Within the study of a defect (r2SCAN+rVV10, against HSE06's band edges), Br_i in Ag3InGa2Se6 (space group I-4) is found to have a ΔE_f of the defect at midgap under optimal growth conditions for its formation of 2.26 eV and an interstitial E_f at E_F = E_g/2 (elemental chemical potential) of 1.18 eV. Sc5Pd3 (space group P63/mcm) was studied in PBEsol, where its V/N equals 19.1 Å³ per atom. In2AsS (space group P4/mmm) was studied in r2SCANh, where its mass per unit volume equals 6.29 g/cc and its E_hull (compound itself excluded from the hull) equals 140 meV/atom. Within r2SCAN, Zn2TeO5 (space group C2/c) is found to have a hole polaron level above the VBM of 1.45 eV and an E_ST (hole) of 0.426 eV. The (-111) surface of AgCd15Be8O24 (space group P1) was studied in r2SCAN, where its surface formation energy equals 0.95 J/m². ZnZrN2 (space group I41/amd) was studied in r2SCAN, where its compression modulus equals 179 GPa. Neutral Va_Te in Zn3BeTe4 (space group I-42m) was studied in r2SCAN+rVV10, where its change in net magnetic moment per vacancy equals 0.00 μB. Ru_Cu in CuNbO3 (space group C2/m) was studied in the study of a defect (r2SCAN, along one configuration coordinate), where its defect emission linewidth (FWHM) at T = 300 K equals 0.37 eV and its Huang–Rhys parameter S of the defect center equals 5.2. Sr7CaMn4Fe4O24 (space group R3m) was studied in r2SCAN, where its magnetic moment equals 0.55 μB per atom. The (0001) face of Fe2Co4GaSi (space group R-3m) was studied in r2SCAN, where its workfunction equals 4.59 eV. Zr4CuAl (space group I422) was studied in r2SCAN, where its magnetic moment equals 0.00 μB per atom. ZrGa26As27 (space group F-43m) was studied in HSE06, where its computed band gap equals 0.00 eV.